Calculated properties

Task: estimate the DFT (PBE) result for the (010) surface plane of VPtNi in Imm2, orthorhombic (7.3 Å thick).
Answer: DOS near E$_F$ (about ±0.2 eV) 1.319 states/eV per atom

Q: What does DFT (PBE) give for In$_2$Al$_5$ in R$\bar{3}$m, rhombohedral?
A: The DOS near E$_F$ (about ±0.2 eV) is 0.438 states/eV per atom.

Q: What does DFT (PBE) give for a (110)-oriented film of AgPb (~13 Å thick, outermost Ag replaced by Hg)?
A: The DOS near E$_F$ (about ±0.2 eV) is 0.499 states/eV per atom.

Task: estimate the DFT (PBE) result for the (001) surface plane of rock-salt indium nitride (9.4 Å thick) (remark: doubtful).
Answer: DOS near E$_F$ (about ±0.2 eV) 0.082 states/eV per atom

Task: estimate the DFT (PBE) result for a (001)-oriented film of PtCu$_2$Al$_2$ (film thickness ca. 13 Å, Miller indices {110} in the underlying tetragonal lattice, Co substitution at the outermost Cu positions).
Answer: DOS near E$_F$ (about ±0.2 eV) 0.641 states/eV per atom, DOS spin polarization near E$_F$ -51.02 % and largest on-site spin moment 0.932 μ_B

Task: estimate the DFT (PBEsol) result for LaAu3 in P63/mmc.
Answer: DOS near E$_F$ (about ±0.2 eV) 0.427 states/eV per atom

Task: estimate the DFT-LDA result for the (100) surface of NbS2 in P42/mnm (6.0 Å film).
Answer: DOS near E$_F$ (about ±0.2 eV) 0.604 states/eV per atom

Q: What does DFT (PBEsol) give for a (111) film of GdPt3 (about 9 Å thick, with Sc for the outermost Gd)?
A: The DOS near E$_F$ (about ±0.2 eV) is 0.967 states/eV per atom, the DOS spin polarization near E$_F$ is 1.20 % and the largest on-site spin moment is 6.896 μ_B.

Q: What does DFT-LDA give for the (110) surface of RuIr in P4/mmm (7.7 Å film)?
A: The DOS near E$_F$ (about ±0.2 eV) is 1.291 states/eV per atom.

Q: What does DFT (PBE) give for Ti$_2$Ag in I4/mmm, tetragonal?
A: The DOS near E$_F$ (about ±0.2 eV) is 0.724 states/eV per atom and the Fermi velocity averaged over the Fermi surface is 3.327 10⁵ m/s.

Task: estimate the DFT-LDA result for a (100) film of NiSi (about 8 Å thick, with Ge for the outermost Si).
Answer: DOS near E$_F$ (about ±0.2 eV) 0.577 states/eV per atom

Task: estimate the PBE+D3(BJ) result for Pt3Te2 in I4/mmm.
Answer: DOS near E$_F$ (about ±0.2 eV) 0.408 states/eV per atom, G$_H$ 19.35 GPa, VRH-averaged elastic modulus E 53.30 GPa, second-order elastic constant C$_{11}$ 152.2 GPa, second-order elastic constant C$_{12}$ 112.4 GPa and second-order elastic constant C$_{13}$ 30.06 GPa

Q: What does DFT (PBEsol) give for the (100) surface plane of YAlSi in Cmcm, orthorhombic (4.0 Å thick)?
A: The DOS near E$_F$ (about ±0.2 eV) is 0.491 states/eV per atom.

Q: What does DFT (PBEsol) give for the (110) surface plane of bcc indium (16.2 Å thick)?
A: The DOS near E$_F$ (about ±0.2 eV) is 0.556 states/eV per atom.

Task: estimate the DFT (PBEsol) result for the (10$\bar{1}$1) surface plane of RhCo in R$\bar{3}$m, rhombohedral (9.0 Å thick).
Answer: DOS near E$_F$ (about ±0.2 eV) 1.455 states/eV per atom, DOS spin polarization near E$_F$ -18.87 % and largest on-site spin moment 1.827 μ_B

Task: estimate the r2SCAN meta-GGA result for the (100) surface plane of D022 vanadium trialuminide in I4/mmm, tetragonal (7.5 Å thick).
Answer: DOS near E$_F$ (about ±0.2 eV) 0.461 states/eV per atom, DOS spin polarization near E$_F$ -28.06 % and largest on-site spin moment 1.584 μ_B

Task: estimate the DFT (PBEsol) result for the (100) surface plane of beta-tin in I4$_1$/amd, tetragonal (8.7 Å thick).
Answer: DOS near E$_F$ (about ±0.2 eV) 0.569 states/eV per atom

Q: What does DFT (PBE) give for the (100) surface of TiNbO4 in I-4m2 (5.9 Å film)?
A: The DOS near E$_F$ (about ±0.2 eV) is 0.377 states/eV per atom and the largest on-site spin moment is 0.000 μ_B.

Task: estimate the DFT (PBEsol) result for the (100) surface of HfTiCSi in Pmn21 (6.1 Å film).
Answer: DOS near E$_F$ (about ±0.2 eV) 0.853 states/eV per atom

Task: estimate the DFT (PBEsol) result for the (11-20) surface of Au2Ag in P-3m1 (4.3 Å film) (remark: doubtful).
Answer: DOS near E$_F$ (about ±0.2 eV) 0.506 states/eV per atom

Q: What does DFT (PBEsol) give for the (110) surface of MnRh in Pm-3m (4.2 Å film)?
A: The DOS near E$_F$ (about ±0.2 eV) is 1.292 states/eV per atom, the DOS spin polarization near E$_F$ is 53.09 % and the largest on-site spin moment is 3.619 μ_B.

Task: estimate the PBEsol+D3(BJ) result for a 2D sheet of InSbTe$_3$ in R3m, rhombohedral (3L) (remark: doubtful).
Answer: DOS near E$_F$ (about ±0.2 eV) 0.160 states/eV per atom

Task: estimate the DFT (PBEsol) result for a (001)-oriented film of ZrC (zirconium carbide) (~12 Å thick, outermost Zr replaced by Ti).
Answer: DOS near E$_F$ (about ±0.2 eV) 0.191 states/eV per atom

Task: estimate the r2SCAN meta-GGA result for the (100) surface plane of CaPd$_2$Ge$_2$ in I4/mmm, tetragonal (8.5 Å thick).
Answer: DOS near E$_F$ (about ±0.2 eV) 0.519 states/eV per atom

Task: estimate the DFT (PBE) result for the (001) surface plane of NiS$_2$ (nickel disulfide) in Pnma, orthorhombic (11.1 Å thick).
Answer: DOS near E$_F$ (about ±0.2 eV) 0.679 states/eV per atom

Q: What does DFT (PBE) give for WSiC$_2$ in R3m, rhombohedral?
A: The DOS near E$_F$ (about ±0.2 eV) is 0.397 states/eV per atom and the Fermi velocity averaged over the Fermi surface is 3.364 10⁵ m/s.

Q: What does DFT (PBE) give for WMoGe$_2$Si$_2$ in Amm2, orthorhombic (remark: doubtful)?
A: The DOS near E$_F$ (about ±0.2 eV) is 0.153 states/eV per atom.

Q: What does r²SCAN+D3(BJ)-ATM give for the (010) surface of W2MoN3 in Cm (8.6 Å film)?
A: The DOS near E$_F$ (about ±0.2 eV) is 0.475 states/eV per atom.

Task: estimate the LDA (VWN) result for a 2D sheet of Janus PtSSe (4L) (remark: doubtful).
Answer: DOS near E$_F$ (about ±0.2 eV) 0.176 states/eV per atom

Q: What does DFT (PBE) give for the (110) surface plane of TaMn$_2$Al in Fm$\bar{3}$m, cubic (8.4 Å thick)?
A: The DOS near E$_F$ (about ±0.2 eV) is 0.843 states/eV per atom, the DOS spin polarization near E$_F$ is -26.70 % and the largest on-site spin moment is 2.828 μ_B.

Task: estimate the r2SCAN meta-GGA result for ScBC in P6$_3$/mmc, hexagonal.
Answer: DOS near E$_F$ (about ±0.2 eV) 0.118 states/eV per atom

Q: What does r2SCAN meta-GGA give for a (11$\bar{2}$0)-oriented film of CoPdNi (film thickness ~8 Å)?
A: The DOS near E$_F$ (about ±0.2 eV) is 0.810 states/eV per atom, the DOS spin polarization near E$_F$ is -67.07 % and the largest on-site spin moment is 2.167 μ_B.